Calculated properties

1. InCrTe4 [C2/m]: r2SCAN+rVV10 mean Bader charge on indium atoms 0.74 e, mean Bader charge on chromium atoms 0.96 e, mean Bader charge on tellurium atoms -0.43 e
2. Zn<sub>2</sub>Sn<sub>3</sub>O<sub>8</sub> [C2/m], 119Sn Mössbauer spectrum: DFT (r2SCAN) average Mössbauer isomer shift (IS) referenced to CaSnO<sub>3</sub> or SnO<sub>2</sub> 0.23 mm/s
3. Mg<sub>3</sub>Rh<sub>3</sub>In<sub>2</sub> [Pmmm]: DFT (r2SCAN) incompressibility 111 GPa
4. Hf2Ni2GaBi [I-42d]: DFT (r2SCAN) volume 18.3 Å³ per atom
5. RbKEu<sub>2</sub>As<sub>2</sub> [P4mm]: r2SCAN+rVV10 minimum Eu–As interatomic distance 3.03 angstrom, minimum K–As interatomic distance 3.32 angstrom, minimum Rb–As interatomic distance 3.38 angstrom
6. MgAl<sub>2</sub>B<sub>6</sub> [P6/mmm]: DFT (r2SCAN) theoretical energy gap 0.00 eV
7. Sc<sub>6</sub>BiP<sub>2</sub>S<sub>3</sub> [C2/m]: DFT (r2SCAN) absorptive part of the interband relative permittivity at 0.5 eV 34, absorptive part of the interband relative permittivity at 0.75 eV 24, absorptive part of the interband relative permittivity at 1 eV 9.1, absorptive part of the interband relative permittivity at 1.25 eV 6.3, absorptive part of the interband relative permittivity at 1.5 eV 6.9, absorptive part of the interband relative permittivity at 2 eV 7.7
8. GdBi<sub>2</sub>O<sub>4</sub>I [P4/mmm]: r2SCAN shifted to the HSE06 gap n<sub>⊥c</sub> (λ = 589 nm) 2.63, n (E ∥ c, λ = 589 nm) 2.49
9. PdPt<sub>8</sub>B<sub>5</sub> [C2/m]: DFT (r2SCAN) volume 12.9 Å³ per atom
10. Ba<sub>3</sub>LaBiS<sub>6</sub> [R-3c]: r2SCAN+rVV10 shifted to the HSE06 gap n<sub>⊥c</sub> (λ = 589 nm) 2.60, n (E ∥ c, λ = 589 nm) 2.74
11. TbCoC<sub>2</sub> [Amm2]: DFT (r2SCAN) avg. Im ε<sub>inter</sub> for λ from 800 to 2500 nm 17
12. ScZr2Ru4Ga [R-3m]: DFT (r2SCAN) absorptive part of the interband relative permittivity at 0.5 eV 66, absorptive part of the interband relative permittivity at 0.75 eV 52, absorptive part of the interband relative permittivity at 1 eV 34, absorptive part of the interband relative permittivity at 1.25 eV 25, absorptive part of the interband relative permittivity at 1.5 eV 15, absorptive part of the interband relative permittivity at 2 eV 14
13. C<sub>13</sub>H<sub>16</sub>FN<sub>5</sub>O<sub>2</sub>S<sub>2</sub> [P-1]: r2SCAN+rVV10 m<sub>h</sub>* (17° from a*) 12 m_e, hole effective mass at 3° from the b axis 27 m_e
14. PaOSCl [R3m]: r2SCAN+rVV10 m<sub>n</sub>* parallel to the (001) plane 4.5 m_e
15. Hf<sub>2</sub>PN [P6<sub>3</sub>/mmc]: DFT (r2SCAN) real relative permittivity (n² − k²) at 633 nm 0.27, imaginary part of the dielectric function at 633 nm 21
16. Tl2Cu2PuSe4 [C2/m]: r2SCAN+rVV10 E<sub>form</sub> -0.81 eV atom⁻¹
17. wolframite-type MnMoO<sub>4</sub>: hybrid DFT (HSE06) theoretical E<sub>g</sub>^dir 2.66 eV
18. LaFe<sub>2</sub>GeSi [I4mm]: DFT (r2SCAN) average atomic basin volume of lanthanum from Bader analysis 20.7 Å^3, average atomic basin volume of iron from Bader analysis 14.1 Å^3, average atomic basin volume of germanium from Bader analysis 20.8 Å^3, average atomic basin volume of silicon from Bader analysis 19.0 Å^3
19. K<sub>2</sub>BiAuCl<sub>6</sub> [P1]: hybrid DFT (HSE06) theoretical energy gap 4.25 eV
20. Mg<sub>2</sub>Zr<sub>7</sub> [P-31m]: DFT (r2SCAN) magnetic moment per atom 0.00 μB per atom
21. K<sub>2</sub>Hg<sub>2</sub>TeO<sub>6</sub> [C2/m]: DFT (r2SCAN) volume 16.5 Å³ per atom
22. thortveitite-type Cd2As2O7 [C2/m]: DFT (r2SCAN) Cd 4d orbital occupancy per atom 9.9, occupied Cd 4d band center relative to the valence band maximum -5.83 eV, As 4s orbital occupancy per atom 0.5, occupied As 4s band center relative to the valence band maximum -8.72 eV, As 4p orbital occupancy per atom 1.2, occupied As 4p band center relative to the valence band maximum -4.83 eV
23. Au<sub>2</sub>O<sub>2</sub>(SO<sub>4</sub>) [Pc]: DFT (r2SCAN) linear pressure coefficient of E<sub>g</sub> 30.5 meV/GPa, theoretical change in band gap per unit volumetric strain -1.15 eV, theoretical direct-gap volume deformation potential a<sub>V</sub> -1.22 eV, incompressibility K 37.6 GPa
24. TiNb<sub>2</sub>AlB<sub>8</sub> [P6/mmm]: DFT (r2SCAN) reflectance at 450 nm 49 %, reflectance at 550 nm 51 %, reflectance at 633 nm 58 %, reflectance at 650 nm 58 %